SrPd2In5 [Immm] by GGA-PBEsol => ρ 7.882 g/cm3, average nearest-neighbour interatomic distance 2.760 Å, lattice parameter a 4.294 Å, b 8.014 Å, lattice parameter c 10.71 Å, mean bond length between the Pd site and its 7 nearest neighbours 2.763 Å
IrTi [Cmmm], biaxially strained by +1.5% in the (001) plane by r²SCAN => lattice parameter a 6.026 Å, b 6.945 Å, lattice parameter c 2.896 Å, ρ 13.15 g/cm3, average nearest-neighbour interatomic distance 2.672 Å, shortest center-to-vertex distance in the Ir coordination polyhedron 2.672 Å
LaBa2S3 [P-3m1] by LDA (VWN) => calculated bandgap energy 0.00 eV
LaTaO4 [I41/amd] by MGGAC => calculated bandgap energy 5.36 eV
AlCu [P4mm] by HSE06 => calculated bandgap energy 0.00 eV; vs experimental value: AlCu (C2/m): band gap = 0 eV (metallic, no gap)
Y2CdSiO6 [R-3] by r²SCAN => average volume per atom 11.6 A^3/atom
MgCa3Te4 [P-43m] by r²SCAN => isotropic average of the lattice thermal conductivity tensor at 300 K 2.692 W/mK, κ_l,avg (300 K, no isotope scattering) 2.737 W/mK
GeO2 [I-4] by WC (remark: doubtful: it includes the strain energy of another functional's geometry) => formation energy per atom -1.54 eV per atom; vs experimental value: GeO2 (phase not stated): formation enthalpy = -580 kJ/mol (298 K)
Li2SnO3 [Cmmm] by rigid-ion Morse (force field) => average volume per atom 10.4 A^3/atom
InGa4N5 [I-4] by GGA-PBEsol (remark: doubtful) => static dielectric constant κ 11.5
AuPt2La [P4/mmm] by HSE06 => lowest zone-center optical phonon frequency (negative if imaginary) 74.25 1/cm
Ti2N [P63/mmc] by HSE06 => lowest zone-center optical phonon frequency (negative if imaginary) -84.91 1/cm
YZrIr2Al [I-4m2], +2.4% uniaxial strain along [001] by HSE06 => density of states within about 0.2 eV of the Fermi energy 0.536 states/eV per atom, uniaxial stress (+ tensile, − compressive) 3.346 GPa
MgHg5S4Te2 [P3m1] by MACE-MPA-0 (machine-learned potential) => modulus of rigidity (Hill average) 13.55 GPa, Young's modulus E in the Hill approximation 36.62 GPa, stiffness matrix element C11 61.49 GPa, stiffness matrix element C12 35.87 GPa, stiffness matrix element C13 27.75 GPa, stiffness matrix element C33 64.91 GPa
Zn3Hf [Pm-3m] by GGA-PBEsol => stiffness matrix element C44 81.93 GPa, direction-averaged ω_p 5.299 eV, (ρλ)_avg over directions 9.873 10⁻¹⁶ Ω m², Poisson's ratio (Hill) 0.311, isotropic aggregate V_P 4.267 km/s, transverse acoustic velocity v_T in polycrystalline form 2.237 km/s
In3Ir2Ag [P4/mmm], on the lattice of Cd3Ir2Ag by AM05 => density of states within about 0.2 eV of the Fermi energy 0.547 states/eV per atom